At the WC level, a Mo atom occupying a W lattice site in hexagonal HfWRuC [No. 187] (1 of 8 replaced) shows a mean density of states in a window of roughly ±0.4 eV centred on EF of 0.554 states/eV per atom. At the GAM level, monoclinic Co5PtAl8 [No. 10] shows a mean density of states in a window of roughly ±0.4 eV centred on EF of 0.619 states/eV per atom.